r2SCAN+rVV10 with HSE06 band edges predicts that Cmc21 Ag5SbS4(010) on P63/mmc BaAgP(0001), fit 2 has a valence band step from BaAgP to Ag5SbS4 of -1.61 eV and a conduction band step from BaAgP to Ag5SbS4 of -0.869 eV.
r2SCAN+rVV10 with HSE06 band edges gives P-6m2 MoP(10-11) on I-4 BPO4(100) (remark: this method failed a lab check: a barrier's change between two metals on one substrate) a Schottky barrier height for electrons of 1.61 eV and a Schottky barrier height for holes of 8.03 eV.
r2SCAN+rVV10 gives a Ge(100) (Fd-3m)/LaCuO2(01-12) (R-3m) junction a work of separation (WoS) of 0.983 J m-2, a minimum atom–atom distance between film and substrate of 1.90 Å and an interface dipole (ID) of 1.83 eV.
r2SCAN+rVV10 gives a ZrW2(110) (Fd-3m)/Al2O3(100) (C2/m) junction a minimum atom–atom distance between film and substrate of 2.27 Å and an interface dipole (ID) of 1.53 eV.